[r2SCAN with semicore states] amorphous InGaZnO4 (cooled at 270 K/ps), O atom (bonded to 1 Ga and 3 Zn at 1.97 to 2.03 Å), defect-free, quenched sample 3 (remark: such values missed their lab check; a learned potential made the glass): quadrupole coupling C_Q of ¹⁷O = -3.00 MHz